Calculated properties

| Formula | Case | Method | Remark | net growth per cycle (GPC) of Ni at 100 °C [atoms/nm²] |
|---|---|---|---|---|
| thermal ALD of Ni onto the Ni(111) surface, NiCp(NO) pulse, then HI pulse, then H₂ pulse | doses: 10 Pa for 2 s then 100 Pa for 10 s then 100 Pa for 10 s, with 5 s purges | a mean-field microkinetic model on r2SCAN+rVV10//rev-vdW-DF2 (worse than guessing on published processes) | this model missed its lab check; the model has no sink for the precursor's carbon, so any that stays limits growth; no growth of Ni, with solid NiO favoured; that may be false, as this functional puts deposition too far uphill | 0.00 |